When La3Zn3As3N2 (space group P2_1/m) is calculated with r2SCAN+rVV10, the magnetic moment per atom is 0.0 Bohr magnetons per atom.
We ran DFT (r2SCAN) on NaHf4Ta5C8Sb2 (space group R-3m) and found that its magnetic moment per atom is 0.0 Bohr magnetons per atom.
When W4Ni2Rh3Ir7 (space group P-4m2) is calculated with DFT (r2SCAN) (remark: the magnetic order is undecided), the magnetic moment per atom is 0.0 Bohr magnetons per atom.
We ran DFT (r2SCAN) on Nb7In2C6 (space group P-3m1) and found that its magnetic moment per atom is 0.0 Bohr magnetons per atom.
When Ni2GeO4 (space group Pnma) is calculated with r2SCAN+U, the magnetic moment per atom is 0.0 Bohr magnetons per atom.
When Co3Ni4ZnGa4 (space group P4/mmm) is calculated with DFT (r2SCAN) (remark: the magnetic order is undecided), the magnetic moment per atom is 0.4 Bohr magnetons per atom.
When In3AlO6 (space group Pnma) is calculated with hybrid DFT (HSE06), the magnetic moment per atom is 0.0 Bohr magnetons per atom.
When Pt4Ge (space group Cmmm) is calculated with DFT (r2SCAN), the magnetic moment per atom is 0.0 Bohr magnetons per atom.
When silver difluoride (AgF2) (space group Cmc2_1) is calculated with DFT (r2SCAN) (remark: the magnetic order is undecided), the magnetic moment per atom is 0.3 Bohr magnetons per atom.
We ran r2SCAN+rVV10 on KRhP2O7 (space group P21/c) and found that its magnetic moment per atom is 0.0 Bohr magnetons per atom.
When niobium(IV) chloride (NbCl4) (space group I4/mmm) is calculated with r2SCAN+rVV10, the magnetic moment per atom is 0.0 Bohr magnetons per atom.
We ran DFT (r2SCAN) on CsRbSc6Hf4N12 (space group P2/m) and found that its magnetic moment per atom is 0.0 Bohr magnetons per atom.
When CsLiPt8Cd2In13 (space group P4/nmm) is calculated with r2SCAN+rVV10, the magnetic moment per atom is 0.0 Bohr magnetons per atom.
When Pd11Ag24I (space group Cm) is calculated with DFT (r2SCAN), the magnetic moment per atom is 0.0 Bohr magnetons per atom.
We ran DFT (r2SCAN) on ScNbFeAl3 (space group P63mc) and found that its magnetic moment per atom is 0.0 Bohr magnetons per atom.
When Al2GeC (space group P63/mmc) is calculated with DFT (r2SCAN), the magnetic moment per atom is 0.0 Bohr magnetons per atom.